DFT results

Task: estimate the DFT-PBEsol result for trigonal Ge2O6Sn (P-31m).
Answer: calculated band gap 1.46 eV

Task: estimate the DFT-r2SCAN result for cubic NiRuScSn (F-43m).
Answer: density 8.550 g/cm³, mean distance to the nearest neighbour 2.732 Å, lattice constant a 6.310 Å and mean distance from the Ru site to its 8 nearest neighbours 2.732 Å

Task: estimate the DFT-r2SCAN result for hexagonal BaCdCu (P-6m2).
Answer: phonon-limited resistivity at 300 K 25.2 μΩ cm

Q: What does DFT-HSE06 give for tetragonal Cd2HgMgSe4 (I-42m) (-2.4% biaxial strain in the (001) plane)?
A: The lowest optical phonon at the zone centre (negative if imaginary) is 36.03 cm⁻¹.

Task: estimate the DFT-r2SCAN result for tetragonal AgCa4Mg (P4/mmm).
Answer: volume 33.0 Å³/atom

Task: estimate the MACE-MPA-0 (machine-learned potential) result for orthorhombic AlAs4Ga3 (Amm2).
Answer: energy of formation -0.39 eV/atom

Q: What does DFT-r2SCAN give for tetragonal Al2N5Sb3 (I-4m2)?
A: The volume is 14.7 Å³/atom.

Task: estimate the DFT-PBEsol result for monoclinic BaN2Se2Sr4 (C2/m).
Answer: lowest optical phonon at the zone centre (negative if imaginary) 34.27 cm⁻¹

Task: estimate the LDA (VWN) result for monoclinic As2CV2 (C2/m).
Answer: density of states within about 0.4 eV of the Fermi level 0.656 states/eV per atom

Task: estimate the SevenNet-l3i5+D3(BJ) (machine-learned potential) result for rhombohedral ClFGdI (R3m).
Answer: bulk modulus 23 GPa

Q: What does DFT-PBEsol give for BaSr3Mg2As3P (Cm) (remark: doubtful)?
A: The mean electron mass is 0.39 m_e.

Task: estimate the rVV10 result for trigonal HfPt2S5Se (P3m1).
Answer: lowest optical phonon at the zone centre (negative if imaginary) 23.98 cm⁻¹

Q: What does DFT-PBEsol give for monoclinic Ge4N8SiSn (Pm)?
A: The calculated band gap is 1.87 eV.

Q: What does optB86b-vdW give for rhombohedral Cu2Pt3 (R-3m)?
A: The energy of formation is -0.12 eV/atom.

Task: estimate the AM05 result for hexagonal ScZn3 (P63/mmc).
Answer: density of states within about 0.2 eV of the Fermi level 0.477 states/eV per atom

Task: estimate the DFT-HSE06 result for tetragonal Au2GaInTe4 (I-4) (at 8 GPa).
Answer: calculated smallest direct gap 0.640 eV